Calculations on CdMnSe2 (11-20) (R3m, No. 160) (film 6.4 angstroms in thickness) with GGA-PBEsol yield an IP of 4.76 eV.
Calculations on ordered Ge0.5Si0.5O2 (1 0 0) (Cmmm, No. 65) (film 12.3 angstroms in thickness) with GGA-PBE yield a calculated band gap of 2.59 eV.
With r2SCAN meta-GGA, we obtain for the (10-10) surface of PdNi (R-3m) (6.1 Å film) (remark: doubtful: it includes the strain energy of another functional's geometry) a specific surface energy of 1.88 J m-2.
With PET-OMAD-S (machine-learned potential), we obtain for Ca2AgGe (Amm2) a min. optical phonon freq. at Γ (imag. as negative) of 99.99 cm^-1.
With DFT-LDA, we obtain for Ni12AlGaSi2 (I4/mmm) (remark: doubtful) a DOS within ~0.4 eV of E_F of 0.708 states/eV per atom.
With GGA-PBE, we obtain for the (010) surface of SnSiO4 (Cmmm) (12.9 Å film) a CBM depth below vacuum of 5.66 eV.
Calculations on a sheet of AlBN2 with DFT-LDA yield an a of 2.742 angstrom, a lattice parameter b of 4.955 angstrom and a thickness between the outermost atoms of 0.000 angstrom.
Calculations on an arsenic substitutional on silicon in ordered Si0.375Ge0.625 (P-43m, No. 215) (1 in every 12 substituted) with GGA-PBE yield a ΔE_sub of 0.51 eV.
Calculations on the (110) surface of MnPtAs (F-43m) (10.5 Å film) with GGA-PBEsol yield a DOS within ~0.2 eV of E_F of 0.397 states/eV per atom, an electron spin polarization in an energy window around E_F of 51.28 % and a max. atomic spin moment m_s of 3.790 μ_B.
Calculations on Cd3In2SiO8 (Cm, No. 8) with GGA-PBE yield an a of 18.16 angstrom, a lattice parameter b of 3.352 angstrom, a c-axis lattice parameter of 6.370 angstrom, a mass per unit volume of 6.238 g/cc, an average nearest-neighbour interatomic distance of 2.019 angstrom and a lattice angle β of the conventional cell of 96.87 degrees.
Calculations on Au2In3Sn (11-20) (R3m, No. 160) (film 4.6 angstroms in thickness) with GGA-PBEsol yield an electron work function of 4.29 eV.
As measured, ZrO2 (phase not stated) has an electron affinity of 2.5 eV. Calculations on monoclinic ZrO2 (0 1 0) (film 13.1 angstroms in thickness) with r2SCAN meta-GGA yield a CBM depth below vacuum of 1.24 eV.
Calculations on Pt3Se4Te2 (C2/m, No. 12) with r2SCAN+rVV10 yield a calculated band gap of 0.00 eV.
Calculations on ordered Sc0.8Al0.2N (0 1 0) (Immm, No. 71) (film 8.9 angstroms in thickness) with HSE03 yield a calculated direct band gap of 1.238 eV.
With GGA-PBE, we obtain for a substitutional lead atom in Ga-I (25% Pb-doped, under +2.4% (100) epitaxial strain) a DOS within ~0.4 eV of E_F of 0.371 states/eV per atom.
As measured, bulk KI (Fm-3m) has a band gap of 6.17 eV. With r2SCAN+D4, we obtain for B2 KI (1 1 0) (film 15.4 angstroms in thickness) a calculated band gap of 3.74 eV.